Computed values

[BEEF-vdW] TiSi2C3 (Cm), neutral interstitial carbon (C(i)), 48-atom supercell, referenced to the pure elements (remark: doubtful: it includes the strain energy of another functional's geometry): defect formation energy = 1.9 eV